[DFT (r2SCAN)] CoRb₃O₂ [Pnma]: rms displacement along one axis at 0 K (Rb) = 0.057 Å, rms displacement along one axis at 0 K (Co) = 0.050 Å, rms displacement along one axis at 0 K (O) = 0.075 Å
[r²SCAN+rVV10] monoclinic Pb₃P₂O₈ [C2/c]: rms displacement along one axis at 0 K (Pb) = 0.039 Å, rms displacement along one axis at 0 K (P) = 0.043 Å, rms displacement along one axis at 0 K (O) = 0.065 Å
[DFT (r2SCAN)] WAlInO₆ [P3̄1c]: rms displacement along one axis at 0 K (In) = 0.033 Å, rms displacement along one axis at 0 K (Al) = 0.044 Å, rms displacement along one axis at 0 K (W) = 0.027 Å, rms displacement along one axis at 0 K (O) = 0.052 Å
[r²SCAN+U+rVV10] TiOCl [Pmmn]: rms displacement along one axis at 0 K (Ti) = 0.042 Å, rms displacement along one axis at 0 K (O) = 0.055 Å, rms displacement along one axis at 0 K (Cl) = 0.059 Å
[r²SCAN+U] Pt₃NiCaO₈ [R3̄m]: rms displacement along one axis at 0 K (Ca) = 0.050 Å, rms displacement along one axis at 0 K (Ni) = 0.040 Å, rms displacement along one axis at 0 K (Pt) = 0.026 Å, rms displacement along one axis at 0 K (O) = 0.050 Å
[r²SCAN+U] NiSiF6 [R-3]: rms displacement along one axis at 0 K (Ni) = 0.040 Å, rms displacement along one axis at 0 K (Si) = 0.041 Å, rms displacement along one axis at 0 K (F) = 0.058 Å
[DFT (r2SCAN)] rosiaite-type CaSb₂O₆: rms displacement along one axis at 0 K (Ca) = 0.048 Å, rms displacement along one axis at 0 K (Sb) = 0.030 Å, rms displacement along one axis at 0 K (O) = 0.054 Å
[r²SCAN+U] Mg2Ni3O8 [C2/m]: rms displacement along one axis at 0 K (Mg) = 0.051 Å, rms displacement along one axis at 0 K (Ni) = 0.033 Å, rms displacement along one axis at 0 K (O) = 0.051 Å
[DFT (r2SCAN)] Al₃NiEr₃Ge₂ [P6̄2m]: rms displacement along one axis at 0 K (Er) = 0.032 Å, rms displacement along one axis at 0 K (Ni) = 0.044 Å, rms displacement along one axis at 0 K (Al) = 0.052 Å, rms displacement along one axis at 0 K (Ge) = 0.039 Å
[r²SCAN+rVV10] CdI2-type MgI₂: rms displacement along one axis at 0 K (Mg) = 0.066 Å, rms displacement along one axis at 0 K (I) = 0.045 Å
[DFT (r2SCAN)] GaMgYS₄ [Imma]: rms displacement along one axis at 0 K (Y) = 0.041 Å, rms displacement along one axis at 0 K (Mg) = 0.062 Å, rms displacement along one axis at 0 K (Ga) = 0.043 Å, rms displacement along one axis at 0 K (S) = 0.052 Å
[DFT (r2SCAN)] SnZnCa [P6₃mc]: rms displacement along one axis at 0 K (Ca) = 0.053 Å, rms displacement along one axis at 0 K (Zn) = 0.049 Å, rms displacement along one axis at 0 K (Sn) = 0.038 Å
[DFT (r2SCAN)] Al₃Ca₃N₅ [P1̄]: rms displacement along one axis at 0 K (Ca) = 0.050 Å, rms displacement along one axis at 0 K (Al) = 0.043 Å, rms displacement along one axis at 0 K (N) = 0.056 Å
[DFT (r2SCAN)] RbIO₂F₂ [Pca2₁]: rms displacement along one axis at 0 K (Rb) = 0.056 Å, rms displacement along one axis at 0 K (I) = 0.042 Å, rms displacement along one axis at 0 K (O) = 0.077 Å, rms displacement along one axis at 0 K (F) = 0.082 Å
[DFT (r2SCAN)] Li₃BN₂ [P2₁/c]: rms displacement along one axis at 0 K (Li) = 0.085 Å, rms displacement along one axis at 0 K (B) = 0.058 Å, rms displacement along one axis at 0 K (N) = 0.063 Å
[DFT (r2SCAN)] TiZr₂Ba₃O₉ [P3̄m1]: rms displacement along one axis at 0 K (Ba) = 0.036 Å, rms displacement along one axis at 0 K (Zr) = 0.031 Å, rms displacement along one axis at 0 K (Ti) = 0.039 Å, rms displacement along one axis at 0 K (O) = 0.060 Å
[r²SCAN+U] Al4Cr2O9 [P-3c1]: rms displacement along one axis at 0 K (Al) = 0.041 Å, rms displacement along one axis at 0 K (Cr) = 0.034 Å, rms displacement along one axis at 0 K (O) = 0.048 Å
[DFT (r2SCAN)] RuBa₂H₆ [Fm3̄m]: rms displacement along one axis at 0 K (Ba) = 0.039 Å, rms displacement along one axis at 0 K (Ru) = 0.038 Å, rms displacement along one axis at 0 K (H) = 0.142 Å
[r²SCAN+rVV10] BiAgP₂Se₆ [R3̄]: rms displacement along one axis at 0 K (Ag) = 0.066 Å, rms displacement along one axis at 0 K (Bi) = 0.039 Å, rms displacement along one axis at 0 K (P) = 0.049 Å, rms displacement along one axis at 0 K (Se) = 0.049 Å
[r²SCAN+U] W₂CrAlO₈ [P2/c]: rms displacement along one axis at 0 K (Al) = 0.043 Å, rms displacement along one axis at 0 K (Cr) = 0.035 Å, rms displacement along one axis at 0 K (W) = 0.026 Å, rms displacement along one axis at 0 K (O) = 0.051 Å
[r²SCAN+rVV10] K2TeCl6 [P21/c]: rms displacement along one axis at 0 K (K) = 0.075 Å, rms displacement along one axis at 0 K (Te) = 0.044 Å, rms displacement along one axis at 0 K (Cl) = 0.070 Å
[r²SCAN+U] Rb2NaVF6 [R-3m]: rms displacement along one axis at 0 K (Rb) = 0.049 Å, rms displacement along one axis at 0 K (Na) = 0.061 Å, rms displacement along one axis at 0 K (V) = 0.041 Å, rms displacement along one axis at 0 K (F) = 0.069 Å
[r²SCAN+rVV10] AlPSe [C2/m]: rms displacement along one axis at 0 K (Al) = 0.055 Å, rms displacement along one axis at 0 K (P) = 0.058 Å, rms displacement along one axis at 0 K (Se) = 0.046 Å
[DFT (r2SCAN)] Hf₂CP [P6₃/mmc]: rms displacement along one axis at 0 K (Hf) = 0.027 Å, rms displacement along one axis at 0 K (C) = 0.053 Å, rms displacement along one axis at 0 K (P) = 0.042 Å